Computed values

crystal; space group; system; method; remark; result
Ga5InP6; P3m1; -; GFN1-xTB (tight binding); without LO-TO splitting; highest Γ-point phonon frequency 368 1/cm
nickelous bromide (NiBr2); -; 2D sheet, fixed NiCl2 cell; PW91+U; without LO-TO splitting; highest Γ-point phonon frequency 252 1/cm
Nb2TiVSe8; C2/m; -0.75% biaxial strain in the (001) plane; PBEsol; -; "D(E) averaged from about 0.4 eV below to about 0.4 eV above EF 0.605 states/eV per atom; spin polarisation near the Fermi level 23.86 %; largest local spin magnetic moment μ_spin 1.306 μB; elastic strain energy 1.163 meV/atom; average in-plane normal stress (+ tensile, − compressive) -1.049 GPa"
SnGe7Si4; Cm; -; PBEsol; -; ΔEf 0.1 eV/atom